DFT results

| crystal | case | theory | remark | average anion displacement during polarization switching, measured against the cations [Å] | effective anion charge averaged over the switching path [e] |
|---|---|---|---|---|---|
| Ti-doped polar orthorhombic ZrO2 (Pca2₁) with Ti on 12.5% of cation sites | (111) film, 0% biaxial strain, Zr28Ti4O64 SQS cell, homogeneous polarization switching via the tetragonal phase | r2SCAN+rVV10 | - | 0.547 | -1.97 |
| orthorhombic (oIII, Pca2_1) ZrO2 with 1.56% of its oxygen sites left vacant without charge compensation | (001) film, biaxial strain of 0%, Zr32O63 cell, uniform switching where the spacer layers take over the polar role and vice versa | r2SCAN+rVV10 | - | 0.581 | -2.00 |
| (Mg, Si)-codoped w-AlN with Mg on 8.33% and Si on 8.33% of cation sites | Al40Mg4Si4N48 SQS (one configuration), (0001) film strained biaxially by +2%, homogeneous +P to -P or reverse switching through the layered hexagonal structure | r2SCAN+rVV10 | - | 1.109 | -3.03 |
| polar orthorhombic (Pca21) Hf0.5Zr0.5O2 with Be on 3.12% of the cation sites and compensating vacancies on 1.56% of the O sites | (111) film at 0% biaxial strain, one quasi-random Zr16Hf15BeO63 cell, uniform polarization reversal through the tetragonal structure | r2SCAN+rVV10 | the tetragonal structure is distorted | 0.499 | -2.00 |
| polar orthorhombic (Pca21) HfO2 with Mg on 6.25% of the cation sites and Ta on 12.5% of the cation sites | zero pressure, single Hf26Ta4Mg2O64 SQS realization, uniform (no nucleation or domain walls) switching via Pbcm with through-plane O displacement past the cations | r2SCAN+rVV10 | - | 0.704 | -2.03 |
| (Mg, Si)-codoped w-AlN with Mg on 16.7% and Si on 16.7% of cation sites | Al32Mg8Si8N48 SQS (one configuration), (0001) film strained biaxially by +3%, homogeneous +P to -P or reverse switching through the layered hexagonal structure | r2SCAN+rVV10 | - | 1.065 | -3.07 |
| polar Pca2₁ phase of Hf0.75Zr0.25O2 with 12.5 cat.% Sc and compensating vacancies on 3.12% of O sites | mechanically free, single SQS configuration Hf21Zr7Sc4O62, uniform polarization flip, spacer layers turn polar and polar layers turn into spacers | r2SCAN+rVV10 | - | 0.452 | -1.95 |
| polar orthorhombic (Pca21) ZrO2 with V on 3.12% of the cation sites and N on 1.56% of the anion sites | stress-free, one quasi-random Zr31VO63N cell, uniform polarization reversal with the polar and spacer layers swapping roles | r2SCAN+rVV10 | - | 0.538 | -1.96 |